DFT results

With ωB97M-V//r2SCAN+rVV10, we obtain for the reaction Al(CH3)2* + F* + Al(CH3)3(g) → Al(CH3)3* + AlF(CH3)2(g) at a top Al atom (originally bonded to 2 O and 2 F) on a-Al2O3 with an areal fluorine density of 7.2×10¹⁴ cm⁻² (1.11 nm² slab cell) (remark: not checked against measurements; a state may be metastable; one patch of a glass that a learned potential made; the surface is metastable, as it has a lower form) a ligand-uptake reaction energy of 1.11 eV.

Calculations on the reaction MgCl2* + TMEDA(g) → MgCl2(TMEDA)* (TMEDA = tetramethylethylenediamine) at a top Mg atom (originally bonded to 5 O) on bare (100) facet of MgO (1.41 nm² slab cell) with HSE06-D3(BJ)//r2SCAN+rVV10 (remark: not checked against measurements; a state may be metastable) yield a ligand-uptake reaction energy of -1.06 eV.

With HSE06-D3(BJ)//r2SCAN+rVV10, we obtain for the reaction Hf(hfac)3* + F* + Hhfac(g) → Hf(hfac)4* + HF(g) at the added Hf atom (originally bonded to 6 F) on HfF4(100) plus one HfF4 unit (1.52 nm² slab cell) (remark: not checked against measurements; a state may be metastable; crowded by its periodic images) a ligand-uptake reaction energy of 0.24 eV.

With ωB97M-V//r2SCAN+rVV10, we obtain for the reaction ZnH* + F* + SiH4(g) → ZnH2* + SiH3F(g) at a top Zn atom (originally bonded to 5 F) on ZnF2(110) facet (1.65 nm² slab cell) (remark: not checked against measurements; a state may be metastable) a ligand-uptake reaction energy of 0.31 eV.

Calculations on the reaction HfI* + F* + SiI4(g) → HfI2* + SiFI3(g) at a top Hf atom (originally bonded to 6 F) on glassy HfF4 (1.39 nm² slab cell) with r2SCAN+rVV10 (remark: not checked against measurements; one site of one small amorphous model) yield a ligand-uptake reaction energy of -0.12 eV.

Calculations on the reaction La(OCH3)* + CH3OH(g) → La(OCH3)2* + H* (on O) at a top La atom (originally bonded to 6 O) on adsorbate-free hexagonal La2O3(0001) surface (1.20 nm² slab cell) with HSE06-D3(BJ)//r2SCAN+rVV10 (remark: not checked against measurements) yield a ligand-uptake reaction energy of -1.36 eV.

With rev-vdW-DF2//r2SCAN+rVV10, we obtain for the reaction ZnCl2(N2H4)* + N2H4(g) → ZnCl2(N2H4)2* at a top Zn atom (originally bonded to 3 O) on bare wurtzite ZnO(10-10) (1.34 nm² cell) (remark: not checked against measurements; a state may be metastable; the last uptake includes an O atom's return to its site) a ligand-uptake reaction energy of -0.84 eV.

With r2SCAN+rVV10, we obtain for the reaction Ga* + F* + HBr(g) → GaBr* + HF(g) at a top Ga atom (originally bonded to 3 F and 2 O) on fluorinated β-Ga2O3(010), with 11.6 F per nm² (1.37 nm² cell) (remark: not checked against measurements; the surface is metastable, as it has a lower form) a ligand-uptake reaction energy of -0.59 eV.

With rev-vdW-DF2//r2SCAN+rVV10, we obtain for the reaction Sr* + F* + Zn(C2H5)2(g) → Sr(C2H5)* + ZnF(C2H5)(g) at a top Sr atom (originally bonded to 7 F) on SrF2(111) facet (1.29 nm² slab cell) (remark: not checked against measurements) a ligand-uptake reaction energy of 2.01 eV.

With ωB97M-V//r2SCAN+rVV10, we obtain for the reaction Zr* + F* + Sn(acac)2(g) → Zr(acac)* + SnF(acac)(g) at a top Zr atom (originally bonded to 6 F) on β-ZrF4(100) (1.54 nm² cell) (remark: not checked against measurements) a ligand-uptake reaction energy of -1.33 eV.

Calculations on the reaction Si* + F* + HBr(g) → SiBr* + HF(g) at a top Si atom (originally bonded to 3 O and 1 F) on α-cristobalite SiO2(101) slab with a surface concentration of 4.9 F atoms per nm² (1.63 nm² slab cell) with r2SCAN+rVV10 (remark: not checked against measurements) yield a ligand-uptake reaction energy of 0.61 eV.

With ωB97M-V//r2SCAN+rVV10, we obtain for the reaction In* + F* + Si(CH3)3(OCH3)(g) → In(OCH3)* + SiF(CH3)3(g) at a top In atom (originally bonded to 6 F) on InF3(01-12) (1.17 nm² cell) (remark: not checked against measurements) a ligand-uptake reaction energy of -0.41 eV.